Formula; Space group; Method; Result
β-K₂Hg₃Ge₂S₈; -; r2SCAN+rVV10 shifted to the HSE06 gap; "index of refraction along b at a wavelength of 589 nm 2.24; n (λ = 589 nm, E at 40° to a) 2.46; principal refractive index at 589 nm (axis inclined 44° to c) 2.54"
Ti6Al2O; Fm-3m; r2SCAN; "percentage of solar radiation absorbed by an opaque slab 43 %; T_lum (film thickness 10 nm) 22 %; average interband ε₂ between 800 and 2500 nm 50"
K₂HgSnTe₂Se₂; Fmm2; r2SCAN+rVV10 shifted to the HSE06 gap; "real part of the refractive index for E ∥ a at 589 nm 3.17; index of refraction along b at a wavelength of 589 nm 2.69; refractive index nc at 589 nm 3.49"
MgRhIrZn; F4̄3m; r2SCAN; "Re εr at 633 nm wavelength -4.9; optical dielectric constant (imaginary part, 633 nm) 8.9"
ZrCrPt6; P4/mmm; r2SCAN; DOS at the Fermi level 0.90 per eV per atom
MnP₂O₆; C2/c; r2SCAN+U; "stiffness coefficient c11 68.8 GPa; stiffness coefficient c12 35.6 GPa; stiffness coefficient c13 38.0 GPa; stiffness coefficient c22 120 GPa; stiffness coefficient c23 59.0 GPa; stiffness coefficient c33 84.3 GPa"
Ni₃Pd₂Pt; P1̄; r2SCAN; "average Ni Bader charge 0.29 e; average Pd Bader charge -0.20 e; average Pt Bader charge -0.48 e"
Y₆Mg₂₃; Fm3̄m; r2SCAN; "mean Bader basin volume V_Bader of Y 24.7 Å^3; mean Bader basin volume V_Bader of Mg 21.8 Å^3"
Nb₅Ru₁₀ZnB₄; P4/m; r2SCAN; "shear modulus 145 GPa; E 371 GPa; Poisson's ratio 0.28; crystallographic density Dx 10.1 g/cm^3; B 278 GPa; elastic anisotropy (universal index) 0.02"
SrHg3; P63/mmc; r2SCAN; "bare conduction-electron plasma energy Ep 5.26 eV; lowest unscreened intraband plasma energy over electric-field directions 4.93 eV; energy of the lowest-lying plasmon 6.65 eV; localised surface plasmon Q factor (−ε1/ε2) for 633 nm light 0.62; percentage of solar radiation absorbed by an opaque slab 31 %; T_lum (film thickness 10 nm) 38 %"
ZnGa3Al12; P4/mmm; r2SCAN; "main component Vzz of the EFG tensor at Zn -0.28 ×10²¹ V/m²; η of the EFG at Zn 0.00; unsigned quadrupole coupling constant (QCC) of Zn 0.839 MHz; highest Zn NQR frequency 0.252 MHz"
Tl₃Sc₂US₆; C2/m; r2SCAN shifted to the HSE06 gap; "index of refraction along b at a wavelength of 589 nm 2.28; n (λ = 589 nm, E at 7° to a) 2.50; n (λ = 589 nm, E nearly ⊥ ab) 2.74"
RaNiAtO₆; C2; r2SCAN+U; "hole mass 4° off [101̄] 3.3 m0; hole mass 3° off [101] 6.9 m0; hole effective mass along the b axis 7.0 m0"
Sc₄Ir₃Pd; P4/mmm; r2SCAN; DOS at the Fermi level 0.30 per eV per atom
LiBaAlBi2; I-4m2; r2SCAN+rVV10; "shortest Al–Bi bond length 2.84 Å; shortest Li–Bi bond length 2.84 Å; shortest Ba–Bi bond length 3.71 Å"
CoRu2B2; P4/mbm; r2SCAN; "unsigned quadrupole coupling constant (QCC) of Ru 41.8 MHz; highest Ru NQR frequency 12.3 MHz; main component Vzz of the EFG tensor at B -0.23 ×10²¹ V/m²; η of the EFG at B 0.74; unsigned quadrupole coupling constant (QCC) of B 0.228 MHz; highest B NQR frequency 0.124 MHz"